Simulation summary

EtSH adsorbed on α-quartz SiO2(0001) with 9.7 geminal silanols per nm², coverage 0.70 × 10¹⁴ cm⁻², molecular state | r²SCAN+rVV10 | shortest hydrogen bond donated by surface O-H groups, H···S distance: 2.17 Å